Formula  Space group  Case  Functional  Calculated lowest direct bandgap [eV]
AlB3N4  Imm2, #44  pressurized to 8 GPa  PBE+D3  3.009